Formula; Space group; Case; lab value; Theory; Remark; Result
lead tin selenide Pb₂SnSe₃; P3̄m1; -; -; r2SCAN meta-GGA; -; "crystallographic density Dx 7.410 g/cm³; mean nearest-neighbor separation 3.053 Å; lattice parameter a 4.331 Å; unit-cell edge length c 10.62 Å; avg. NN distance at the Se site (6 neighbors) 3.064 Å"
C₁₆H₄₈Ge₄Ga₂P₂; P1̄; -; -; r2SCAN+D3(BJ); -; E_f -0.18 eV per atom
Ru₂ScGeSi; I4mm; -; -; r2SCAN meta-GGA; -; atomic volume 16.3 Å³/atom
intermetallic TaCo₆Ag₅; Cmmm; -; -; EAM (force field); doubtful: it relaxed to a cell whose proportions differ from the given one's by over 8%; lowest Γ-point phonon frequency excluding acoustic modes (imaginary reported as negative) 79.57 cm^-1
intermetallic AgCu₅; P2/m; -; -; DFT (PBEsol); -; "D(E) averaged from about 0.2 eV below to about 0.2 eV above EF 0.281 states/eV per atom; Voigt–Reuss–Hill shear modulus 48.10 GPa; Hill-averaged Young's modulus 130.9 GPa; νH 0.360; vL (polycrystal) 4.796 km s⁻¹; polycrystalline shear wave velocity 2.241 km s⁻¹"
iron niobium fluoride FeNbF₆; Fm3̄m; pressurized to 3 GPa; -; DFT (PBEsol); -; "D(E) averaged from about 0.2 eV below to about 0.2 eV above EF 0.562 states/eV per atom; spin polarisation near the Fermi level -100 %; max. atomic spin moment ms 3.495 Bohr magnetons"
TaAgCu4; F-43m; on the lattice of TaRhCu4; -; HSE06 hybrid DFT; -; D(E) averaged from about 0.2 eV below to about 0.2 eV above EF 0.167 states/eV per atom
GeSi₃C₃; R3m; pressurized to 2.5 GPa; -; r2SCAN meta-GGA; -; atomic volume 12.0 Å³/atom
TaWCo6; I4mm; -; -; GAM; -; D(E) averaged from about 0.2 eV below to about 0.2 eV above EF 1.310 states/eV per atom
intermetallic Ta₇Ni; Im3̄m; ε_biax = +1.5% in the (110) plane; -; MACE-MPA-0 (machine-learned potential); -; atomic volume 17.6 Å³/atom
SnH₂F₂; C2/c; pressurized to 1 GPa; -; r2SCAN+D3(BJ); doubtful; atomic volume 11.4 Å³/atom
D019 Ir₃W; -; applied [112̄0]–[11̄00] shear of +4.5%; -; r2SCAN meta-GGA; -; "D(E) averaged from about 0.2 eV below to about 0.2 eV above EF 0.532 states/eV per atom; strain energy 21.07 meV/atom; tangential stress 10.21 GPa"
intermetallic CuIn₅; P4/mmm; -; -; DFT-LDA; -; theoretical band-gap energy 0.00 eV
intermetallic Y₂PdAu₃Ga₄; P4̄m2; using the Y₂PdCu₃Ga₄ cell parameters; -; r2SCAN meta-GGA; -; D(E) averaged from about 0.2 eV below to about 0.2 eV above EF 0.414 states/eV per atom
intermetallic Eu₄PdCuZn₂; P6̄m2; -; -; rVV10; -; E_f -0.33 eV per atom
intermetallic CeCo₂Al₃; P6/mmm; -; -; DFT (PBEsol); -; theoretical band-gap energy 0.00 eV
scandium silver oxide ScAg₂O₄; I4₁/a; +0.75% axial strain in the [001] direction; -; PET-MAD-S 1.6 (machine-learned potential); -; "strain energy 0.463 meV/atom; tension-positive uniaxial stress 1.637 GPa"
lutetium vanadium nitride LuVN₂; P6₃/mmc; -; -; PET-OMAD-S (machine-learned potential); -; E_f -1.44 eV per atom
CSi5; C222; -; -; HSE06 hybrid DFT; -; theoretical smallest direct gap 0.427 eV
MnRuBr6; C2/m; on the lattice of CuRuBr6; -; rev-vdW-DF2; -; net magnetization 0.68 μB/atom
lead titanium tin oxide PbTi₂SnO₆; Fm3̄m; pressurized to 2 GPa; -; DFT (PBEsol); -; atomic volume 11.8 Å³/atom
gamma-InSe; R3m; +2.4% biaxial strain in the (10-10) plane, other dimensions held; unstrained InSe (rhombohedral, R3m): smallest direct gap 1.35 eV; HSE06+D3; -; "theoretical smallest direct gap 1.166 eV; strain energy 5.023 meV/atom; direction-averaged in-plane stress σip (positive for tension) 1.028 GPa"
potassium strontium antimonide KSrSb; P6₃/mmc; -; -; DFT (PBEsol); doubtful; conduction-band effective mass 0.30 mₑ
intermetallic RhAg₆; I4/mmm; -; -; DFT (PBEsol); -; atomic volume 16.1 Å³/atom
Na2SrSe2; P-3m1; -1% biaxial strain in the (11-20) plane; -; HSE06 hybrid DFT; -; "theoretical smallest direct gap 3.364 eV; strain energy 1.344 meV/atom; direction-averaged in-plane stress σip (positive for tension) -0.662 GPa"
ZrCa₂S₂Se₂; I4/mmm; pressurized to 2 GPa; -; DFT (PBEsol); -; D(E) averaged from about 0.2 eV below to about 0.2 eV above EF 0.125 states/eV per atom
intermetallic WCu₈; I4/mmm; -; -; r2SCAN meta-GGA; -; E_f 0.21 eV per atom
intermetallic UCo₄In; F4̄3m; -; -; PET-OMat-S (machine-learned potential); -; "vL (polycrystal) 4.373 km s⁻¹; polycrystalline shear wave velocity 2.037 km s⁻¹; Debye temperature from elastic wave velocities 283.2 K"
Ba2SrCu3As3; R32; R32 order with 42% unlike pairs; -; optB88-vdW; doubtful: it includes the strain energy of another functional's geometry; E_f -0.84 eV per atom
intermetallic MnFe₂Al₃; Cmmm; pressurized to 6 GPa; -; DFT-LDA; -; net magnetization 0.48 μB/atom
niobium tungsten boride NbWB₂; P1; P1 ordering, 55% unlike pairs; -; DFT (PBEsol); doubtful: it relaxed to a cell whose proportions differ from the given one's by over 8%; E_f -0.66 eV per atom
MgInSnSb; P4mm; +0.75% uniaxial strain along [001]; -; r2SCAN meta-GGA; -; "strain energy 0.073 meV/atom; tension-positive uniaxial stress -0.072 GPa"